With r2SCAN, we obtain for BaB₄S₇ in Pmn2₁ a high-frequency dielectric constant ε∞ of 5.94, an ionic dielectric constant ε_ion of 3.61, a refractive index of 2.44, a Δn of 0.034, a reflectance in the transparent region below the gap of 0.175 and an αe of 29.8 Å³ per formula unit.
With r²SCAN and r²SCAN+rVV10, we obtain for Ba₆OSe₃S₂ in C2/m (remark: has imaginary modes) a high-frequency dielectric constant ε∞ of 4.65, a refractive index of 2.16, a Δn of 0.003, a reflectance in the transparent region below the gap of 0.134, an αe of 50.7 Å³ per formula unit and a max. polar LO freq. of 265 cm^-1.
With r2SCAN, we obtain for Pb₂TiO₄ in Pnma (remark: has imaginary modes) a high-frequency dielectric constant ε∞ of 4.80, a refractive index of 2.19, a Δn of 0.108, a reflectance in the transparent region below the gap of 0.139, an αe of 16.6 Å³ per formula unit and a max. polar LO freq. of 757 cm^-1.
Measurements on SiO2 (amorphous) find an electronic permittivity of 2.098 (extrapolated from visible refractive index, refractive index dispersion). Measurements on SiO2 (amorphous, fused silica) find a refractive index of 1.484 (at 313.2 nm). Measurements on SiO2 (quartz (amethyst), P3121) find a size of the birefringence of 0.009 (single crystal). Calculations on keatite silica with HSE06 yield a high-frequency dielectric constant ε∞ of 2.23, a refractive index of 1.49, a Δn of 0.009, a reflectance in the transparent region below the gap of 0.039 and an αe of 2.84 Å³ per formula unit.
With HSE06, we obtain for TaSb3O8 in Pc a high-frequency dielectric constant ε∞ of 4.75, a refractive index of 2.18, a Δn of 0.122, a reflectance in the transparent region below the gap of 0.138 and an αe of 21.2 Å³ per formula unit.
Calculations on SrCaF₄ in I4₁/amd with HSE06 yield a high-frequency dielectric constant ε∞ of 2.11, a refractive index of 1.45, a Δn of 0.001, a reflectance in the transparent region below the gap of 0.034 and an αe of 5.72 Å³ per formula unit.
With HSE06, we obtain for plumboselite (Pb₃O₂(SeO₃)) a high-frequency dielectric constant ε∞ of 4.79, a refractive index of 2.19, a Δn of 0.068, a reflectance in the transparent region below the gap of 0.139 and an αe of 21.4 Å³ per formula unit.
Experimentally, ZnS (phase not stated) has a refractive index of 2.356 (Ag-activated). Experimentally, ZnS (wurtzite, P63mc) has a size of the birefringence of 0.004 (single crystal, at 1400 nm). Experimentally, ZnS (zincblende, F-43m) has an electronic permittivity of 5.14. With r2SCAN, we obtain for zinc sulfide (ZnS) in P6₃mc a high-frequency dielectric constant ε∞ of 5.43, an ionic dielectric constant ε_ion of 3.09, a refractive index of 2.33, a Δn of 0.002, a reflectance in the transparent region below the gap of 0.159 and an αe of 5.57 Å³ per formula unit.